We ran DFT (PBE) on Ni3CoGe4 [R3, rhombohedral] and found that its density ρ is 8.381 g/cm³, its ⟨dNN⟩ is 2.435 Å, its length of lattice vector a is 6.655 Å, its c-axis lattice parameter is 8.144 Å and its avg. NN distance at the Ge site (13 neighbors) is 2.704 Å. We ran DFT (PBE) on NaCl-type lanthanum antimonide (-1% biaxial strain parallel to (001)) and found that its density ρ is 6.284 g/cm³, its ⟨dNN⟩ is 3.240 Å, its shortest Sb–neighbor distance in the first coordination shell is 3.240 Å, its longest Sb bond length in the first coordination shell is 3.281 Å and its out-of-plane strain ε⊥ for the (001) orientation is 0.238 %.